[r²SCAN+rVV10] Ce-doped t-HfO2 (P42/nmc, 6.25% Ce on cation sites), clamped to the polar phase's (111) plane at -1% biaxial strain, in its own lowest orientation, one quasi-random Hf30Ce2O64 cell (remark: the tetragonal cell is distorted, and is tetragonal only on average): density = 9.943 g/cm3, effective polar phonon frequency = 298 1/cm
[PBEsol (partly with r²SCAN force constants) + T-matrix and Boltzmann transport] wurtzite GaN (P63mc), Be on Ga's site, charge -1, no free-carrier scattering, 1e20 defects/cm³ (remark: the same calculation in r2SCAN missed its lab check on dopants that give free carriers; the defect's scattering is probably a little low): mean inverse phonon lifetime at 1 THz from defect-induced force-constant changes alone = 0.0061 ns⁻¹, mean inverse phonon lifetime at 1.5 THz from defect-induced force-constant changes alone = 0.042 ns⁻¹, mean inverse phonon lifetime at 2 THz from defect-induced force-constant changes alone = 0.17 ns⁻¹, mean inverse phonon lifetime at 3 THz from defect-induced force-constant changes alone = 1.3 ns⁻¹, mean inverse phonon lifetime at 4 THz from defect-induced force-constant changes alone = 8.9 ns⁻¹, mean inverse phonon lifetime at 6 THz from defect-induced force-constant changes alone = 25 ns⁻¹
[binary-encounter-Bethe (BEB) theory on Hartree-Fock orbitals with an ωB97M-V threshold] gaseous AlH(NMe2)2, name: bis(dimethylamido)hydridoaluminium (remark: not checked against measurements): peak electron-impact TICS = 18.7 Å², position of the maximum in the electron ionisation cross-section = 74 eV
[r2SCAN] hcp Ru(0001) / 7 atomic planes of N-terminated rock-salt TiN(111) / fcc Rh(111) junction, listed from the bottom up, matched at 9:7:9 surface cells, strained by up to 1.4%, each crystal's close-packed rows turned from the last one's by 19° then 19° (remark: an idealized interface): d_int (TiN to upper Rh) = 1.82 Å, d_min(N-Rh) between the TiN and the top Rh = 1.99 Å, d_min(Ti-Rh) between the TiN and the top Rh = 2.82 Å
[harmonic transition-state theory on RPBE//rev-vdW-DF2] cyclo[CH(SiCl3)CHCHCHCH]* ⟶ (Cp)* + SiCl3* on TaSi2(10-12) with Si termination: decadic logarithm of the forward rate coefficient in s⁻¹ at 200 °C = -4.1, decadic logarithm of the forward rate coefficient in s⁻¹ at 300 °C = -1.0, decadic logarithm of the forward rate coefficient in s⁻¹ at 400 °C = 1.2, common logarithm of the rate constant of the back reaction in s⁻¹ per site, at 300 °C and unit coverages = -3.6, log₁₀ of the surface reaction probability per collision from the gas phase at 300 °C = -21.3
[transition-state theory on r²SCAN+rVV10] vitreous Si2N2O, one H2O molecule, at one cell's bottleneck, in a ring of 7 Si, 6 N and 1 O atoms, centred 0.96 Å from the nearest atom of the undisturbed glass, closest contact H to O 1.38 Å (remark: not checked against measurements; a learned potential made the glass; may hold only below about 10^2 Pa; for the intact gas, which may also react with the glass; uncertain by an order of magnitude or more; a real film may be far more permeable): log_10 of the 25 °C dilute-gas permeability through that cell, expressed in mol s⁻¹ m⁻¹ Pa⁻¹ = -63.2
[one-shot HSE06 on r²SCAN+rVV10 orbitals and geometries] antipolar Pbca ZrO2 (100) slab in vacuum (6 cation layers), indexed on a 10.1 × 5.3 × 5.1 Å cell, with 2 × (O replaced by 2 F) on each face per 27 Å² cell (remark: this method missed its lab check; the k-mesh can miss a band edge): IE from the bulk valence band edge (two-face mean) = 8.84 eV
[HSE06] Si, complex formed by a chlorine interstitial defect and a vacancy, net spin 1 μB at charge +2 and 0 μB at charge +1 (remark: may be a broken-symmetry spin state; such values missed their lab check): FWHM at 0 K of the luminescence from electron capture by a centre of charge +2 = 0.07 eV
[r2SCAN] a-InGaZnO4 at a low density of 5.24 g/cm³, Ga atom (bonded to 5 O at 1.88 to 1.97 Å), defect-free, quenched sample 8 (remark: such values missed their lab check; a learned potential made the glass): ⁷¹Ga quadrupolar coupling constant C_Q = 9.6 MHz, electric-field-gradient (EFG) asymmetry η = 0.60
[ωB97M-V//r²SCAN+rVV10] a-HfO2 with an areal fluorine density of 6.7×10¹⁴ cm⁻², reaction Hf(CH3)3* + F* + Al(CH3)3(g) → Hf(CH3)4* + AlF(CH3)2(g) at a top Hf atom (originally bonded to 5 F and 1 O), 1.19 nm² cell (remark: not checked against measurements; a state may be metastable; one patch of a glass that a learned potential made; the surface is metastable, as it has a lower form): reaction energy of the ligand's uptake = 1.15 eV
[PBE0-D3(BJ)//ωB97X-D3(BJ)] pre-reaction complex of the gas-phase ligand exchange Ni(CH2CHCH2)2 + AlCl3 → Ni(CH2CHCH2)Cl + Al(CH2CHCH2)Cl2, singlet (remark: not checked against measurements): enthalpy relative to the separated reactants at 298 K = -75.2 kJ/mol
[ωB97X-D3(BJ)] intermediate species in the vapor-phase ligand exchange of Nb(CH3O)5 with AlH3 producing NbH(CH3O)4 and AlH2(CH3O), singlet, with both the old and the new bonds: Nb–O distance (bond broken in the reaction) = 2.16 Å, MBO(Nb–O) for the bond broken during the reaction = 0.38, Al–H distance (bond broken in the reaction) = 1.69 Å, MBO(Al–H) for the bond broken during the reaction = 0.55, Nb–H distance (bond formed in the reaction) = 2.03 Å, Mayer bond order (MBO) of the Nb–H bond created during the reaction = 0.41
[ωB97M-V//ωB97X-D3(BJ)] the gas-phase dissociation P(tBu)Cl2⁺ → PCl2⁺ + tBu (remark: not checked against measurements): ΔE_diss(0 K) = 2.59 eV
[r2SCAN] amorphous InGaZnO_x (In/Ga/Zn molar ratio 1/1/2), O atom (bonded to 3 Ga and 1 Zn; to 2 Ga and 1 Zn without the defect; 3.24 Å from the defect) at an O vacancy (charge 0; the missing O was bonded to 2 Ga and 1 Zn; nearest metals Ga at 1.6 Å, Ga at 1.6 Å, Zn at 2.4 Å, Zn at 3.2 Å and Zn at 3.6 Å) (remark: not checked against measurements; a learned potential made the glass; with the core hole its sign may differ): O 1s binding energy shift in the initial-state approximation, relative to the O mean in the pristine film = 0.42 eV, initial-state chemical shift of the O 1s XPS binding energy from the same atom's defect-free value = -0.07 eV
[r2SCAN] polar orthorhombic (Pca21) ZrO2 with uncompensated vacancies on 3.12% of the O sites, (111) film at 0% biaxial strain, Zr32O62 cell, single domain, axis 1 the long one and 3 along the polarization as counted from fluorite (remark: not checked against measurements): C11 = 355 GPa, C22 = 371 GPa, C33 = 345 GPa, C23 = 118 GPa, C13 = 103 GPa, C12 = 140 GPa
[a collision-limit estimate on ωB97M(2)//PBE0-D3(BJ)] the gas-phase reaction GeMe3(OMe) → GeMe3 + OMe (remark: not checked against measurements): upper limit of log10 k∞ (k∞ in s⁻¹) at 200 °C = -25.2, upper limit of log10 k∞ (k∞ in s⁻¹) at 300 °C = -17.5, upper limit of log10 k∞ (k∞ in s⁻¹) at 400 °C = -12.2